Calculated properties

Crystal  Space group  Theory  Remark  Directionally averaged hole effective mass (harmonic mean) [mₑ]
C₃₀H₃₆Br₂N₂O₄  P1̄, triclinic  r2SCAN+D3(BJ)  doubtful: the cell isn't fully relaxed  3.292
LiGaC4N4  P-43m  SCAN+rVV10  -  3.145